First-principles data

crystal, symmetry, theory, remark, frequency of the lowest Γ-point optical mode (negative values denote imaginary frequencies) [cm-1]
MgWO4, C2/c, PET-OMat-S+D3(BJ) (machine-learned potential), -, 89.16
AuLaSi, P-6m2, PET-OMat-S (machine-learned potential), -, 75.12
VCs2OF5, I4mm, DFT (PBEsol), -, 52.53
CdBaOPo, P6_3mc, DFT (PBEsol), -, 29.21
Zn2CuTa, P4mm, PET-OMat-S (machine-learned potential), -, 102.8
Ga5NPAs3, Imm2, MACE-MPA-0+D3(BJ) (machine-learned potential), -, 56.57
NiPt2W, I4/mmm, EAM (force field), -, 99.82
AlW2NbN4, P3m1, DFT (PBEsol), -, 32.57
Zn3Ca2Ge, Pmc2_1, DFT (PBEsol), -, 62.88
Mn2Ge, P-62m, MACE-MPA-0 (machine-learned potential), doubtful: it relaxed to a cell whose proportions differ from the given one's by over 8%, 105.3
Ga2Zn2Sc, I4/mmm, DFT (PBEsol), -, 75.22
GaIrRuV, F-43m, MACE-MPA-0 (machine-learned potential), -, 164.7
Pd2Ag7, P-31m, EAM (force field), -, 61.97
PtLa2Se, R-3m, DFT (PBEsol), -, 75.10
Ni2FeMn3, P4/mmm, DFT (PBEsol), -, 147.1
La2Ni3Ge, P-6m2, PET-OMat-S (machine-learned potential), -, 74.76
W4Mo3, C2/m, PET-OMAD-S (machine-learned potential), -, 95.93
ordered GeS0.4Se0.4Te0.2, R3m, DFT (PBEsol), -, 44.91
ordered Ba0.2Sr0.8O, C2/m, MACE-MPA-0 (machine-learned potential), -, 76.78
AlZnRhIr, F-43m, optB88-vdW, -, 163.7
MnBa2B2O6, C2/m, DFT (PBEsol), not the ground state, 70.09
ordered Mg0.25Cd0.5Zn0.25Se, P3m1, SevenNet-l3i5 (machine-learned potential), -, 30.81
Pd4Sc3Mg2, P-3m1, SevenNet-l3i5 (machine-learned potential), -, 28.20
BaMg5Ga2, Immm, PET-MAD-S 1.6 (machine-learned potential), -, 72.68